an extra Ag atom in amorphous Ru50Ta50, relaxed from the largest voids, mean over sites; RPBE on r2SCAN geometries (remark: the same calculation in r2SCAN missed its lab check; a learned potential made the glass; some hops end in hardly any well; single hops understate the barrier to diffusion); lowest barrier for a single hop: 1.26 eV
excess Ir atom in non-crystalline MoN, relaxed from the largest voids, site-averaged; r²SCAN (remark: this method missed its lab check; a learned potential made the glass; single hops understate the barrier to diffusion); lowest barrier for a single hop: 1.36 eV; E_sol(TS) of the lowest-barrier hop, ref. bulk Ir: 2.54 eV
excess Mg atom in non-crystalline TiN, relaxed from the largest voids, site-averaged; r²SCAN (remark: this method missed its lab check; a learned potential made the glass; single hops understate the barrier to diffusion); lowest barrier for a single hop: 1.80 eV; E_sol(TS) of the lowest-barrier hop, ref. bulk Mg: 1.94 eV
excess Na atom in non-crystalline Ti₄₂Si₈N₅₀, relaxed from the largest voids, site-averaged; PBEsol on r2SCAN geometries (remark: the same calculation in r2SCAN missed its lab check; a learned potential made the glass; other atoms move most in some hops; single hops understate the barrier to diffusion); lowest barrier for a single hop: 1.71 eV; E_sol(TS) of the lowest-barrier hop, ref. bulk Na: 1.30 eV
excess P atom in non-crystalline TiN, relaxed from the largest voids, site-averaged; PBEsol on r2SCAN geometries (remark: the same calculation in r2SCAN missed its lab check; a learned potential made the glass; some hops don't start from their lowest state; single hops understate the barrier to diffusion); lowest barrier for a single hop: 1.72 eV; E_sol(TS) of the lowest-barrier hop, ref. bulk P: 1.31 eV
excess Cu atom in non-crystalline Ru₈₀P₂₀, relaxed from the largest voids, site-averaged; PBEsol on r2SCAN geometries (remark: the same calculation in r2SCAN missed its lab check; a learned potential made the glass; other atoms move most in some hops; single hops understate the barrier to diffusion); lowest barrier for a single hop: 1.07 eV
excess Mg atom in non-crystalline W₂C, relaxed from the largest voids, site-averaged; PBEsol on r2SCAN geometries (remark: the same calculation in r2SCAN missed its lab check; a learned potential made the glass; single hops understate the barrier to diffusion); lowest barrier for a single hop: 3.01 eV; E_sol(TS) of the lowest-barrier hop, ref. bulk Mg: 3.90 eV
excess P atom in non-crystalline TaN, relaxed from the largest voids, site-averaged; PBEsol on r2SCAN geometries (remark: the same calculation in r2SCAN missed its lab check; a learned potential made the glass; the glass settled further at some sites; single hops understate the barrier to diffusion); lowest barrier for a single hop: 1.86 eV; E_sol(TS) of the lowest-barrier hop, ref. bulk P: 1.74 eV
excess Ru atom in non-crystalline Ta₅₀C₂₅N₂₅, relaxed from the largest voids, site-averaged; r²SCAN (remark: this method missed its lab check; a learned potential made the glass; the glass settled further at some sites; single hops understate the barrier to diffusion); lowest barrier for a single hop: 1.99 eV; E_sol(TS) of the lowest-barrier hop, ref. bulk Ru: 2.37 eV
excess Mo atom in non-crystalline Ni₆₀Nb₄₀, relaxed from the largest voids, site-averaged; RPBE on r2SCAN geometries (remark: the same calculation in r2SCAN missed its lab check; a learned potential made the glass; some hops end in hardly any well; single hops understate the barrier to diffusion); lowest barrier for a single hop: 1.48 eV
excess Zn atom in non-crystalline Ti₄₂C₁₇N₄₁, relaxed from the largest voids, site-averaged; RPBE on r2SCAN geometries (remark: the same calculation in r2SCAN missed its lab check; a learned potential made the glass; single hops understate the barrier to diffusion); lowest barrier for a single hop: 0.79 eV; E_sol(TS) of the lowest-barrier hop, ref. bulk Zn: 1.57 eV
excess Ta atom in non-crystalline Ru₃₇Ta₃₇N₂₆, relaxed from the largest voids, site-averaged; PBEsol on r2SCAN geometries (remark: the same calculation in r2SCAN missed its lab check; a learned potential made the glass; single hops understate the barrier to diffusion); lowest barrier for a single hop: 2.04 eV; E_sol(TS) of the lowest-barrier hop, ref. bulk Ta: 2.11 eV
excess Ru atom in non-crystalline Pd₈₀Si₂₀, relaxed from the largest voids, site-averaged; r²SCAN (remark: this method missed its lab check; a learned potential made the glass; other atoms move most in some hops; the electronic state varies in some hops; single hops understate the barrier to diffusion); lowest barrier for a single hop: 1.00 eV
excess Nb atom in non-crystalline WN, relaxed from the largest voids, site-averaged; RPBE on r2SCAN geometries (remark: the same calculation in r2SCAN missed its lab check; a learned potential made the glass; single hops understate the barrier to diffusion); lowest barrier for a single hop: 1.29 eV; E_sol(TS) of the lowest-barrier hop, ref. bulk Nb: 0.62 eV
excess Zn atom in non-crystalline W₂N, relaxed from the largest voids, site-averaged; PBEsol on r2SCAN geometries (remark: the same calculation in r2SCAN missed its lab check; a learned potential made the glass; single hops understate the barrier to diffusion); lowest barrier for a single hop: 1.50 eV; E_sol(TS) of the lowest-barrier hop, ref. bulk Zn: 1.94 eV
excess Al atom in non-crystalline Ni₅₀Zr₅₀, relaxed from the largest voids, site-averaged; RPBE on r2SCAN geometries (remark: the same calculation in r2SCAN missed its lab check; a learned potential made the glass; single hops understate the barrier to diffusion); lowest barrier for a single hop: 0.93 eV
excess In atom in non-crystalline Ta₃₆Si₁₄N₅₀, relaxed from the largest voids, site-averaged; PBEsol on r2SCAN geometries (remark: the same calculation in r2SCAN missed its lab check; a learned potential made the glass; other atoms move most in some hops; the glass settled further at some sites; single hops understate the barrier to diffusion); lowest barrier for a single hop: 1.90 eV; E_sol(TS) of the lowest-barrier hop, ref. bulk In: 3.08 eV
excess Ag atom in non-crystalline Ti₃₇Al₂₇C₃₆, relaxed from the largest voids, site-averaged; r²SCAN (remark: this method missed its lab check; a learned potential made the glass; the glass settled further at some sites; single hops understate the barrier to diffusion); lowest barrier for a single hop: 0.82 eV; E_sol(TS) of the lowest-barrier hop, ref. bulk Ag: 1.67 eV
excess Ru atom in non-crystalline Hf₄₁Si₁₁N₄₈, relaxed from the largest voids, site-averaged; RPBE on r2SCAN geometries (remark: the same calculation in r2SCAN missed its lab check; a learned potential made the glass; single hops understate the barrier to diffusion); lowest barrier for a single hop: 1.56 eV; E_sol(TS) of the lowest-barrier hop, ref. bulk Ru: 1.59 eV
excess La atom in non-crystalline WN, relaxed from the largest voids, site-averaged; PBEsol on r2SCAN geometries (remark: the same calculation in r2SCAN missed its lab check; a learned potential made the glass; a lower path may be missing; other atoms move most in some hops; some hops end in hardly any well; single hops understate the barrier to diffusion); lowest barrier for a single hop: 2.94 eV; E_sol(TS) of the lowest-barrier hop, ref. bulk La: 1.13 eV
an extra W atom in amorphous Pd78Cu6Si16, relaxed from the largest voids, mean over sites; PBEsol on r2SCAN geometries (remark: the same calculation in r2SCAN missed its lab check; a learned potential made the glass; single hops understate the barrier to diffusion); lowest barrier for a single hop: 0.97 eV
excess Mo atom in non-crystalline Ru₃₇Ta₃₇N₂₆, relaxed from the largest voids, site-averaged; RPBE on r2SCAN geometries (remark: the same calculation in r2SCAN missed its lab check; a learned potential made the glass; single hops understate the barrier to diffusion); lowest barrier for a single hop: 1.16 eV; E_sol(TS) of the lowest-barrier hop, ref. bulk Mo: 2.36 eV